Calculated properties

| Compound | Space group | Method | Remark | net spin moment [Bohr magnetons per atom] |
|---|---|---|---|---|
| NaPrTe2 | R-3m | r²SCAN+rVV10 | 4f moments left out | 0.00 |